Calculated properties

* cubic BAs (F-43m), Cr on B's site, net spin 2 μB at charge +1 and 3 μB at charge 0: r2SCAN (remark: may be a broken-symmetry spin state; the carrier changes its orbital on the way; from an extrapolated curve; such barriers missed their lab check, and real ones can be far lower) classical electron capture barrier at charge +1 from the configuration coordinate diagram 1.40 eV, classical barrier to hole trapping by the defect in charge state 0, from configuration-coordinate curves 0.02 eV
* short-circuited Mo(110)/wurtzite Al0.67Sc0.33N(0001)/Mo(110) capacitor, 8 cation planes thick, ordered alloy with zigzag chains of the rarer cation, bcc Mo strained to fit the film, abrupt single-domain model, with Hf in place of all the outermost cations at its top interface, polarized toward the top interface: r²SCAN+rVV10 (remark: not checked against measurements) polarisation perpendicular to the film for its central atomic structure at E = 0, relative to the h-BN-like layered phase 105.7 μC cm⁻², electric displacement at the centre of the film 106.1 μC cm⁻², out-of-plane strain ε33 at the film's midplane (reference: bulk at the same in-plane lattice) 0.1 %, mean cation–anion relative polar displacement along the plane normal in the bulk 0.50 Å
* monoclinic ZrO2 (P21/c), Au on Zr's site, charge 0, spin 1/2, about C1 symmetry, nucleus: Au with 4 O at 1.94 to 2.01 Å, part of the defect, 3.03 Å from the atom with the most spin: PBEsol on HSE06 geometries (remark: this charge is never the stable one) net unpaired spin inside the atomic Voronoi polyhedron 0.019 electrons
* p(2×2)-O/Ir(111) (0.25 ML, fcc hollow), Cl atom (bonded to 3 Ir of the surface) of reacted MoOCl4 (split into Cl3MoO (on Ir and O) and Cl (on Ir)), surface coverage 0.98 nm⁻²: PBEsol ΔSCF on r²SCAN+rVV10 geometries (remark: not checked against measurements; other products may be lower) Cl 2p3/2 BE shift (after adding the work function of the surface without adsorbates, reference: Cl attached to Mo in MoOCl4 vapor) -1.41 eV
* β-Ga2O3 (C2/m), Be on Ga's site next to S on O's site, charge +3, on the O site with 4 Ga at 1.87 to 2.07 Å and the Ga site with 6 O at 1.94 to 2.07 Å, atom: S with 2 O at 1.58 to 1.59 Å, 1 Be at 2.12 Å and 1 Ga at 2.48 Å, part of the defect: PBEsol ΔSCF on r²SCAN geometries (remark: such values missed their lab check, which had only other elements) S 2p XPS chemical shift vs. S on the O site (q = 0) 5.31 eV
* outward diffusion of H at the ferromagnetic Ni(100) surface, 1.8 H atoms/nm², from its most stable site up to 2.15 Å deep to that on the surface: RPBE on rescaled rev-vdW-DF2 geometries (remark: the same calculation in rev-vdW-DF2 missed its lab check) overall ΔE‡ (no ZPE correction) 0.32 eV
* theta-alumina, substitutional N impurity at the O site paired with a vacant Al site, charge +3, spin 1/2, on the Al site with 4 O at a mean 1.77 Å and the O site with 3 Al at a mean 1.83 Å, about Cs symmetry, nucleus: O with 1 N at 1.32 Å and 1 Al at 1.89 Å, 1.32 Å from the atom with the most spin, mean of 2 alike: DD-PBE0 on HSE06 geometries ¹⁷O A_iso -27.0 MHz, anisotropic ¹⁷O hyperfine coupling constant b (A∥ = a + 2b) -32.1 MHz, ¹⁷O CQ -15.0 MHz, net unpaired spin inside the atomic Voronoi polyhedron 0.158 electrons
* EtNH2 adsorbed on bare monoclinic HfO2(-111), undissociated, 0.76 molecules/nm²: r²SCAN+rVV10 shortest bond from adsorbate N to surface Hf 2.34 Å, d_min(H···O) for N-H···O hydrogen bonds donated by the adsorbate 1.90 Å, largest N-H bond length change, adsorbed minus free molecule 0.024 Å, largest C-N bond length change, adsorbed minus free molecule 0.015 Å
* amorphous Ga-Zn oxide (Ga:Zn = 1:5), O atom (bonded to 1 Ga and 3 Zn; 2.70 Å from the defect) at an O vacancy holding one H (charge +1; as H on metal; the missing O was bonded to 1 Ga and 2 Zn; nearest metals Ga at 1.7 Å, Zn at 1.9 Å, Zn at 2.1 Å, Ga at 3.2 Å and Zn at 3.2 Å): r2SCAN (remark: not checked against measurements; a learned potential made the glass; without the cell's charged background, about 0.2 eV higher per unit of positive charge; with the core hole its sign may differ) initial-state O 1s core-level binding energy shift relative to the O average in the defect-free film 0.43 eV, initial-state contribution to the O 1s binding energy shift, referenced to the same atom with no defect present 0.43 eV
* OH⁻-induced Ge-H bond rupture in the Ge(GeH3)3-H germanium cluster, with N(CH3)4⁺, in water, direct mechanism without adduct formation, not the lowest-energy route found, 3 extra explicit waters, 1 mol L⁻¹ pre-associated etchant: PBE0-D3(BJ)/SMD//B3LYP-D4 (remark: this method missed its lab check; ωB97M-V's barriers for Ge and SiGe are far above those from measured etch rates) Δ‡G at 25 °C (greatest increase from the reactants or any preceding local minimum) 119.1 kJ/mol
* cleavage of the Sc–O bond by aqueous F⁻ in the Sc(OH)F(H2O)-OSc(OH)2(H2O) cluster model of Sc2O3, 3 additional explicit water molecules, 1 M etchant, alternative to the lowest pathway found, incoming group binds to the metal first: ωB97M-V/SMD//B3LYP-D4 (remark: this method missed its lab check; the metal has fewer neighbors than in many solids, so may react far more easily than its film; the metal may hold too few waters; ωB97M-V's barriers on metals are below measured ones; forms with a further bridge, which can be much lower, were left out) Δ‡G at 25 °C (greatest increase from the reactants or any preceding local minimum) 43.6 kJ/mol
* ligand redistribution between BHCl2 and BH3 in the gas phase, giving 2 BH2Cl: ωB97M-V//ωB97X-D3(BJ) (remark: not checked against measurements) enthalpy change from reactants to products at 298 K -9.3 kJ/mol, reaction free energy ΔG at 100 °C and 1 bar -13.8 kJ/mol, reaction free energy ΔG at 200 °C and 1 bar -15.0 kJ/mol, reaction free energy ΔG at 300 °C and 1 bar -16.0 kJ/mol, reaction free energy ΔG at 400 °C and 1 bar -17.1 kJ/mol